Formula; System; Method; Zero-point vibrational energy (ZPVE) correction to the barrier from the adsorbed state [eV]; ΔZPE (separated reactants → transition state) [eV]; Zero-point correction to the adsorption energy of the unreacted molecule [eV]; ΔZPE (separated reactants → separated products) [eV]
(101) face of α-cristobalite (SiO2) bearing 4.9 single silanols (≡Si–OH) per square nanometre; "reaction O-SiH2Me* + H2O → O-SiHMe(OH)* + H2 (co-reactant's ligand exchange; following O-H* + SiH3Me → O-SiH2Me* + H2; the grafted Si is bonded to one O of the surface), 1.63 nm² cell"; r2SCAN+rVV10; -0.09; 0.01; 0.10; -0.10